Calculated properties

According to a mean-field microkinetic model on rev-vdW-DF2 (worse than guessing on published processes), the Rh(CH2CHCH2)3/H2 thermal ALD process for Rh on Rh(100) (doses: 10 Pa for 2 s then 100 Pa for 10 s, with 5 s purges) (remark: this model missed its lab check; the precursor already loosens a ligand as it lands; the model has no sink for the precursor's carbon, so any that stays limits growth; saturation is unsure, as dense layers rebuild the surface; self-limited growth) has a net growth per cycle (GPC) of Rh at 200 °C of 0.60 atoms/nm², a net growth per cycle (GPC) of Rh at 300 °C of 0.71 atoms/nm² and a net growth per cycle (GPC) of Rh at 400 °C of 0.68 atoms/nm².